Computed values

bcc Mo(111)/rhombohedral YOF(0001) junction by r²SCAN+rVV10 (remark: this method failed a lab check: work of separation) => work of separation 0.63 J/m²